First-principles data

compound  symmetry  theory  dominant Raman mode frequency [cm^-1]  percent area of the most intense Raman band  differential Raman cross section per unit volume of the strongest line [×10⁻⁹ per cm per sr]  differential Raman cross section per unit volume summed over all lines [×10⁻⁹ per cm per sr]  mean optical dielectric constant
Ca<sub>2</sub>HfZrO<sub>6</sub>  P2<sub>1</sub>/c  DFT (r2SCAN)  440  16  36  230  4.17